NpTl$_{2}$F$_{6}$ (space group P4$_{2}$/mnm, No. 136); r2SCAN+U; number of electrons in occupied 5f states per Np atom 3.6; occupied Np 5f band centre relative to the VBM -0.94 eV; number of electrons in occupied 2p states per F atom 5.5; occupied F 2p band centre relative to the VBM -3.82 eV
IrCr$_{2}$MnO$_{8}$ (space group Cmmm, No. 65); r2SCAN+U; absolute local spin moment on Mn including SOC 2.71 μ_B; absolute local spin moment on Cr including SOC 2.05 μ_B; absolute local spin moment on Ir including SOC 0.59 μ_B; absolute local spin moment on O including SOC 0.13 μ_B; total spin moment M$_{spin}$ with spin–orbit coupling (SOC) 6.15 μB per formula unit